Calculated properties

At the r2SCAN+rVV10 level, the etch step (*Si)SiF3 + F(g) → *Si• + SiF4(g) (F• breaking the last Si-Si back bond; once the site has reacted with 2 HF) on Si(111) capped by a monolayer of H, one on each topmost Si (simulation cell with a 1.15 nm² cross-section parallel to the surface) shows a ZPVE correction to ΔE_rxn (separated products relative to separated reactants) of 0.05 eV. At the r2SCAN+rVV10 level, the reaction Br* + H* → HBr(g) (recombinative desorption) at the two atoms of one dimer (Ge-Br and Ge-H) on otherwise H-covered Si(001)-2×1 (2.36 nm² cell) shows a change in the reaction energy on including ZPE, with the products fully separated of -0.07 eV. At the r2SCAN+rVV10 level, the etch step HBr(g) → Br (on 2 Zn) + H (on 1 O) (HBr splitting its H-Br bond, starting over Ga and O) on bare a-InGaZnO₄ (simulation cell with a 1.16 nm² cross-section parallel to the surface) (remark: one patch of a glass that a learned potential made) shows a zero-point energy correction to the reaction energy, from separated reactants to product of 0.17 eV. At the r2SCAN+rVV10 level, the reaction SiH2(g) + H* → SiH3* (insertion in a surface bond) at a surface Ge atom on H-covered Ge(001)-2×1 (cell cross-section 2.56 nm² parallel to the surface) (remark: a structure isn't fully relaxed) shows a zero-point energy correction to the reaction energy from the separated reactants to the product of 0.16 eV. According to r2SCAN+rVV10, the etch step HBr(g) → Br (on 3 Mo) + H (on 3 Mo) (HBr breaking its H-Br bond) on clean Mo(110) (simulation cell with a 1.12 nm² cross-section parallel to the surface) has a zero-point energy correction to the reaction energy, from separated reactants to product of 0.03 eV. According to r2SCAN+rVV10, the reaction Si-O + HF → Si-F + H-O of one molecule with one Si-O bond in amorphous Zn₂SiO₄ network (for one 1.64 Å Si–O bond chosen for a low-energy transition state, attacked Si bonded to 4 O, leaving O bonded to 1 Si and 2 Zn at 108° and 125° to that bond) (remark: a learned potential made the glass; other bonds change too; includes a lasting rearrangement of the glass) has a zero-point energy correction to the reaction energy (relative to the free gas and the empty glass) of 0.12 eV. At the r2SCAN+rVV10 level, the reaction RuCp2 → Ru(C5H5)* + C5H5* (dissociative adsorption) on clean Pt(111) (cell cross-section 1.07 nm² parallel to the surface) (remark: its electronic state is in doubt) shows a zero-point energy correction to the reaction energy from the separated reactants to the product of -0.04 eV. At the r2SCAN+rVV10 level, the ligand transfer F* + HCOOH → HCOO* + HF, which hands HCOO to the added Al atom (originally bonded to 5 F) on α-AlF₃(011̄2) with an added AlF₃ monomer (simulation cell with a 1.92 nm² cross-section parallel to the surface) (remark: the product has a lower form) shows a ZPVE correction to ΔE_rxn (separated products relative to separated reactants) of -0.08 eV. At the r2SCAN+rVV10 level, the reaction Si-O + H2O → Si-OH + H-O of one molecule with one Si-O bond in amorphous CaMgSi₂O₆ network (at one 1.61 Å bond chosen for a low-energy saddle point, where the Si under attack has 4 O neighbours and the leaving O has 1 Si and 3 Ca, its other bonds lying at 94°, 105° and 136° to this one) (remark: a learned potential made the glass; other bonds change too; the attacked bond doesn't fully break) shows a zero-point energy correction to the reaction energy (relative to the free gas and the empty glass) of 0.14 eV. According to r2SCAN+rVV10, the reaction 2 P (top layer) → P2(g) + a dimer vacancy (desorption of a group V dimer) at the two atoms of one dimer (bare P and bare P) on clean Ge(001)-(2×1) surface (cell cross-section 2.56 nm² parallel to the surface) has a change in the reaction energy on including ZPE, with the products fully separated of -0.09 eV. At the r2SCAN+rVV10 level, the reaction La-O + HF → La-F + H-O of one molecule with one La-O bond in amorphous La₂O₃ network (reaction at one typical 2.39 Å bond, where the attacked La has 6 O ligands and the departing O binds 4 La at 91°, 99° and 159° to that bond) (remark: a learned potential made the glass; other bonds change too; the molecule falls apart with no barrier; the attacked bond doesn't fully break) shows a zero-point energy correction to the reaction energy (relative to the free gas and the empty glass) of 0.10 eV. According to r2SCAN+rVV10, the etch step *RuF4 + *F → RuF5(g) (the Ru is an adatom, and takes F from the terrace) on Ru(0001) with its terrace covered by 1.0 F per nm² (simulation cell with a 1.01 nm² cross-section parallel to the surface) (remark: other bonds change too; the open-shell product is less sure) has a ZPE correction to the reaction energy with products fully separated of 0.02 eV.